crystal  space group  case  method  remark  work function [eV]
HfAgZn  P-62m  (10-10) surface, 6.7 Å film  GGA-PBEsol  -  4.32
Zr5CN4(0 1 0) slab  Immm  9.1 Å thin film  r²SCAN  -  2.17
Ta4SiSe8(0 0 1) slab  F-43m  5.2 Å thin film  MVS  -  4.80
AgCu5Zn4(1 0 1) slab  P4/mmm  11.4 Å thin film  LDA  -  4.52
ScHfP2(1 1 0) slab  I41/amd  9.2 Å thin film  HSE  -  3.73
CaRhBi(1 0 0) slab  Pnma  14.6 Å thin film  BEEF-vdW  -  4.15
Ba2As  I4/mmm  (100) surface, 12.3 Å film  HSEsol  -  2.23
Mn3Ni2(0 0 1) slab  P4/mmm  7.6 Å thin film  GGA-PBEsol  doubtful  4.65
ZrPt8(1 1 0) slab  I4/mmm  11.9 Å thin film  GGA-PBEsol  -  5.47
Hf5NbFe4(1 1 0) slab  P4/mmm  6.6 Å thin film  GGA-PBEsol  -  4.26
ScHfAg  -  thin (001)-oriented layer, ~12 Å thick ({001} of the parent tetragonal lattice), outermost Sc replaced by Y  r²SCAN  -  3.60
SrRuIrGa2  I-4m2  (100) surface, 8.5 Å film  HSE  -  3.86
TiRh8  -  thin (110)-oriented layer, ≈11-Å-thick layer, film plane {100} in the underlying cubic frame, outermost Rh exchanged for Ru  BLYP  -  4.55
CaLa2Zn(1 1 0) slab  P4mm  5.2 Å thin film  v2-sregTM  -  2.92
LaPd7As2(1 0 0) slab  I4/mmm  4.1 Å thin film  r²SCAN  -  3.94
InSn(0 0 1) slab  Pmmn  6.7 Å thin film  r²SCAN  doubtful  4.36
Ca2Bi3(1 1 0) slab  C2/m  12.0 Å thin film  HSE  -  3.84
ScSnO2(11-20) slab  R-3m  9.6 Å thin film  LDA  -  3.70
Sc6Zr2O  C2/m  (100) surface, 5.8 Å film  TM  -  3.43
BaMg2Au  R3m  (11-20) surface, 7.2 Å film  r2SCAN+SOC  -  2.51
Ti2Co(1 0 0) slab  I4/mcm  11.6 Å thin film  HSE  -  2.88
Ag3Te2(1 0 1) slab  P-421m  8.3 Å thin film  HSE  -  5.55
Y3AsS2(11-20) slab  P-3m1  9.8 Å thin film  GGA-PBEsol  -  3.01
Si5CGe4(0 1 0) slab  Cm  5.6 Å thin film  GGA-PBEsol  doubtful  4.90